{"compound": "baddeleyite-type hafnium oxide", "system": "Ca-on-Hf substitution, total magnetic moment 1 μB for q = -1 and 0 μB for q = -2", "method": "HISS", "remark": "one charge is never the lowest (negative U); the host also self-traps holes; such values missed their lab check", "vertical valence-band-to-defect transition energy, initial charge -1 [eV]": 2.96}
{"compound": "InGaZnO4 (amorphous, low density, 5.24 g/cm³)", "system": "O atom (bonded to 1 In and 2 Zn; 3.70 Å from the defect) at an O vacancy (charge +2; the missing O was bonded to 1 Ga and 3 Zn; nearest metals Zn at 1.8 Å, Ga at 2.0 Å, Zn at 2.8 Å, Zn at 2.8 Å and In at 3.5 Å)", "method": "LAK on r2SCAN geometries", "remark": "such values missed their lab check; a learned potential made the glass; includes a lasting rearrangement of the glass", "¹⁷O quadrupole coupling constant (C_Q) [MHz]": 4.72}
{"compound": "the reaction CHCHCHCHCHO* + O* → CHCHCHCHCO* + OH* on Rh(111)", "method": "rev-vdW-DF2", "remark": "this method missed its lab check; a lower path, on which other bonds change too, may exist", "ETS − EIS, with the reactants adsorbed separately as the initial state [eV]": 1.69}
{"compound": "NiMgGe", "space_group": "Pnma, orthorhombic", "system": "monocrystalline with (100) top facet, current flow in the plane of that facet and normal to [010], zero surface specularity", "method": "r2SCAN + a Boltzmann size-effect model", "remark": "not checked against measurements; its bulk resistivity comes from a calculation that missed its lab check", "line resistivity at 295 K (5 nm CD, aspect ratio 1) [μΩ-cm]": 45.1, "line resistivity at 295 K (10 nm CD, aspect ratio 1) [μΩ-cm]": 31.2, "line resistivity at 295 K (20 nm CD, aspect ratio 1) [μΩ-cm]": 23.9}
{"compound": "the gas-phase reaction As(OtBu)3 → As(OH)(OtBu)2 + Me2C=CH2", "method": "transition-state theory on r2SCAN-D4//PBE0-D3(BJ)", "remark": "not checked against measurements", "log10 of the first-order rate coefficient at the high-pressure limit, in s⁻¹, at 200 °C": -7.4, "log10 of the first-order rate coefficient at the high-pressure limit, in s⁻¹, at 300 °C": -3.6, "log10 of the first-order rate coefficient at the high-pressure limit, in s⁻¹, at 400 °C": -1.0}
{"compound": "CH3CH2CH2CH adsorbed on the Ru(10-15) surface", "method": "rev-vdW-DF2", "shortest C–Ru bond length between adsorbate and surface [angstrom]": 2.01, "shortest H–Ru bond length between adsorbate and surface [angstrom]": 1.89, "longest carbon-carbon bond length in the adsorbate [angstrom]": 1.53, "length of the C–H bond in the adsorbed state [angstrom]": 1.20}
{"compound": "Cl substituting for Sc at the Σ3 (112)[1-10] symmetric tilt grain boundary in L12 Al3Sc", "system": "GB solute coverage = 0.61 atoms nm⁻²", "method": "DFT-PBEsol", "remark": "not checked against measurements", "minimum E_seg with respect to an equivalent bulk Al3Sc site (negative if bound) [eV]": -1.60}
{"compound": "atomic H adsorbed on chlorinated rutile TiO2(110), with 2.6 terminal Cl and 2.6 bridging Cl per nm²", "system": "θ = 0.87 nm⁻²", "method": "HSE06-D3//r2SCAN+rVV10", "remark": "not checked against measurements; a self-trapped state could be lower; the gap nearly closes, so it's sensitive to the cell and method; depends on the slab's thickness", "energy of adsorption, negative when adsorption is favorable [eV]": -2.63, "adsorption energy per half H2 molecule consumed, free H2 as reference [eV]": -0.36}